Sc3CuIn3Si2 (P-62m) by r2SCAN → spectral position of the reflectivity minimum 460 nm, reflectivity at the dip 50 %
L12 Rh$_{3}$Nb by r2SCAN → spectral reflectance R(λ) at 450 nm 68 %, spectral reflectance R(λ) at 550 nm 62 %, spectral reflectance R(λ) at 633 nm 65 %, spectral reflectance R(λ) at 650 nm 66 %
Pu$_{2}$Br$_{2}$Cl$_{3}$ (C2/m) by r²SCAN+rVV10 → net magnetization 1.57 μB/atom
La2RuIr3Si4 (P-4m2) by r2SCAN → imaginary part of the dielectric constant due to interband transitions at 0.5 eV 24, imaginary part of the dielectric constant due to interband transitions at 0.75 eV 23, imaginary part of the dielectric constant due to interband transitions at 1 eV 22, imaginary part of the dielectric constant due to interband transitions at 1.25 eV 16, imaginary part of the dielectric constant due to interband transitions at 1.5 eV 14, imaginary part of the dielectric constant due to interband transitions at 2 eV 13
Zr$_{6}$SiAs$_{2}$ (P$\bar{6}$2m) by r2SCAN → spectral position of the reflectivity minimum 420 nm, reflectivity at the dip 33 %
CuZn2GeSe4 (I-42m) by r2SCAN → average net Bader charge per Cu atom 0.43 e, average net Bader charge per Zn atom 0.82 e, average net Bader charge per Ge atom 0.79 e, average net Bader charge per Se atom -0.71 e
CaPtAuIn$_{2}$ intermetallic (P4/nmm) by r2SCAN → electronic DOS at the Fermi energy 0.47 per eV per atom
Cs$_{3}$BiP$_{2}$O$_{8}$ (P$\bar{3}$m1) by r²SCAN+SOC → r2SCAN E$_{g}$ w/ SOC 3.43 eV